{"compound": "ordered Hf₀.₈₇₅Ti₀.₁₂₅O₂", "space_group": "P1̄, No. 2", "system": "valence-band holes", "method": "r²SCAN+SOC", "Seebeck coefficient (1e+18 cm⁻³ doping, 900 K) [μV K⁻¹]": 774, "Seebeck coefficient (1e+19 cm⁻³ doping, 900 K) [μV K⁻¹]": 575, "Seebeck coefficient (1e+20 cm⁻³ doping, 900 K) [μV K⁻¹]": 377, "Seebeck coefficient (1e+21 cm⁻³ doping, 900 K) [μV K⁻¹]": 178}
{"compound": "Pd₅Sr", "space_group": "P6/mmm, No. 191", "method": "r2SCAN", "plasma frequency [eV]": 4.7, "rms Fermi velocity [×10⁶ m/s]": 0.42, "total density of states at EF (spin up + spin down) [per eV per atom]": 0.87, "electron-phonon coupling strength": 0.37, "transport electron-phonon coupling constant": 0.40, "λtr-weighted median phonon energy [meV]": 10}